Calculated properties

Within PBE, BaPbFeBiO₆ (space group No. 216) (spin polarization neglected) (remark: doubtful) is found to have a density of states within about 0.4 eV of the Fermi energy of 0.856 states/eV per atom. Within PET-MAD-S 1.6 (machine-learned potential), BiSc₂F₉ (space group No. 65) (remark: without LO-TO splitting) is found to have a top zone-centre optical mode of 596 cm-1. Within PBE0@PBE, SnWO5 (space group Pm) (-1% biaxial strain in the (001) plane) is found to have a calculated lowest direct band-gap energy E_dir of 3.465 eV. Within PBE0@PBE, Pb4S2SeTe (space group Pm) (+2.25% biaxial strain in the (100) plane) is found to have a calculated lowest direct band-gap energy E_dir of 1.492 eV. Within PBE, Ge₂InSbTe₅ (space group No. 156) (remark: doubtful: it includes the strain energy of another functional's geometry) is found to have a heat of formation of -0.13 eV atom⁻¹. Si₂CGe (space group No. 156) (uniaxial strain ε = -1.2% along [0001]) was studied in r2SCAN, where its average Poisson strain equals 0.224 %. ordered Ga₀.₆Al₀.₄Sb (space group No. 160) was studied in PBE+D4 (remark: doubtful: it includes the strain energy of another functional's geometry), where its heat of formation equals -0.10 eV atom⁻¹. Within PET-OMAD-S+D3(BJ) (machine-learned potential), BaNa₂S₂ (space group No. 164) is found to have a bulk modulus of 40 GPa. Al₂NP (space group No. 187) was studied in LDA, where its heat of formation equals 0.02 eV atom⁻¹. Within PBEsol, CrTeO₆ (space group No. 99) (pressure: 10 GPa) is found to have a unit cell dimension a of 5.081 Å, a lattice parameter c of 3.767 Å, a density of 4.705 g/cm³, an average distance from each atom to its closest neighbor of 1.741 Å, a minimum distance from Cr to its nearest neighbors of 1.562 Å and a distance from Cr to its farthest first-shell neighbor of 1.562 Å. RhPt₂ (space group No. 164) ((0001)-plane biaxial strain: +0.75%) was studied in PBE, where its unit cell dimension a equals 2.798 Å, its lattice parameter c equals 6.739 Å, its density equals 17.92 g/cm³, its average distance from each atom to its closest neighbor equals 2.739 Å, its minimum distance from Rh to its nearest neighbors equals 2.739 Å and its distance from Rh to its farthest first-shell neighbor equals 2.798 Å. Within GFN1-xTB (tight binding), ordered Hf₀.₂₅Ti₀.₇₅O₂ (space group No. 115) (+4.5% [110]/[001] shear strain) (remark: doubtful: the cells may differ in a second way, such as a distortion that only some of them made, so their differences needn't come from the stated change) is found to have a strain energy of -4.077 meV per atom. Within HSE06@PBE, NaAgH₂O₂ (space group No. 28) is found to have a calculated VBM–CBM gap of 2.73 eV. Within HSEsol, Pb₃Sn₂S₄Se (space group No. 8) is found to have a calculated lowest direct band-gap energy E_dir of 0.392 eV. Within GLLB-SC, sodium hexafluorophosphate (space group No. 225) is found to have a calculated lowest direct band-gap energy E_dir of 13.05 eV. PbHgS₂ (space group No. 166) (pressure: 2 GPa) was studied in LDA, where its lowest Γ-point phonon frequency excluding acoustic modes (imaginary reported as negative) equals 64.16 cm-1. ordered Sn₂.₅Ge₀.₅C₂ (space group No. 160) (pressure: 10 GPa) was studied in SevenNet-0 (machine-learned potential), where its mean atomic volume equals 17.0 Å^3/atom. TiMoN2 (space group P-6m2) (-1% biaxial strain in the (0001) plane) was studied in PBEsol, where its density of states within about 0.2 eV of the Fermi energy equals 0.527 states/eV per atom, its strain energy equals 2.672 meV per atom and its mean in-plane stress (negative in compression) equals -4.115 GPa. B₂NP (space group No. 160) was studied in PBEsol, where its lowest Γ-point phonon frequency excluding acoustic modes (imaginary reported as negative) equals 291.9 cm-1. Within HSE06@PBE, post-perovskite CaPtO₃ (pressure: 4 GPa) is found to have a calculated lowest direct band-gap energy E_dir of 3.023 eV. high-temperature cubic Ni₃Sn was studied in PBE, where its density of states within about 0.2 eV of the Fermi energy equals 0.724 states/eV per atom and its average Fermi velocity equals 4.581 10⁵ m/s. CoNiSi₄ (space group No. 12) ((001)-plane biaxial strain: -2.4%) was studied in GFN1-xTB (tight binding), where its mean atomic volume equals 14.1 Å^3/atom. hexagonal NiSe (space group P63/mmc) was studied in BLYP, where its density of states within about 0.2 eV of the Fermi energy equals 0.717 states/eV per atom and its average Fermi velocity equals 3.696 10⁵ m/s. δ2-molybdenum mononitride (uniaxial strain ε = +0.75% along [0001]) was studied in PBE, where its density of states within about 0.2 eV of the Fermi energy equals 0.496 states/eV per atom, its average Fermi velocity equals 6.789 10⁵ m/s and its uniaxial stress (tension positive) equals 4.823 GPa. Within SevenNet-l3i5 (machine-learned potential), Mn₃Fe₉Co₄ (space group No. 47) is found to have a VRH shear modulus G of 62.47 GPa, an aggregate Young's modulus Y (VRH) of 167.4 GPa, a Poisson's ratio from the Hill-averaged bulk and shear moduli of 0.340, a longitudinal acoustic velocity (polycrystalline average) of 5.582 km/s, a transverse sound velocity v_t of the polycrystalline aggregate of 2.751 km/s and a Debye characteristic temperature from elastic data of 409.1 K. WMo₃S₄Se₄ (space group No. 8) (uniaxial strain ε = +4.5% along [001]) was studied in LDA, where its directionally averaged hole effective mass (harmonic mean) equals 0.706 m_e. IrNiGe₂ (space group No. 31) was studied in SCAN, where its density of states within about 0.2 eV of the Fermi energy equals 0.178 states/eV per atom. Within PBEsol, HfZrTiN₃ (space group No. 156) ((0001)-plane biaxial strain: -3%) is found to have a unit cell dimension a of 3.042 Å, a lattice parameter c of 7.837 Å, a density of 9.508 g/cm³, an average distance from each atom to its closest neighbor of 2.163 Å, a minimum distance from Ti to its nearest neighbors of 2.105 Å and a distance from Ti to its farthest first-shell neighbor of 2.144 Å. cobalt digermanide (space group No. 65) was studied in LDA, where its density of states within about 0.2 eV of the Fermi energy equals 0.664 states/eV per atom. Within RPBE, scheelite-type hafnium germanate (uniaxial strain ε = -1% along [100]) (remark: doubtful) is found to have an average electron effective mass of 0.71 m_e. SrPbHf2O6 (space group Pmm2) was studied in MACE-MPA-0 (machine-learned potential), where its heat of formation equals -3.12 eV atom⁻¹. SnC (space group P63mc) was studied in GW (G0W0 from PBE), where its calculated VBM–CBM gap equals 1.29 eV.